Compound; Symmetry; Case; Theory; Remark; Result
Ti2AlN MAX phase; -; lead on the titanium site (Pb_Ti), 1-in-16 replacement; DFT-r2SCAN; -; "unit-cell parameter a 2.988 Å; lattice constant c 13.99 Å; avg. dopant–NN distance (3 neighbors) 2.691 Å; volumetric strain based on volume per atom 3.427 %"
W4Mo; I4/m; (100) surface, 3.5 Å film; r2SCAN+rVV10; -; density of states within about 0.2 eV of the Fermi energy 0.793 states/eV per atom
orthorhombic MgAl3Sc2Cd2; Immm, orthorhombic; -; DFT (LDA); doubtful: it includes the strain energy of another functional's geometry; energy of mixing ΔE_mix (reference states: Mg2ScCd and Al2ScCd, both in space group I4/mmm) 12.20 meV/atom
trigonal VTa4NbC6; P3m1, trigonal; neutral missing tantalum atom (Va_Ta) (site 1 of 4), 48 atoms per supercell; DFT-HSE06; -; density of states within about 0.4 eV of the Fermi energy 0.271 states/eV per atom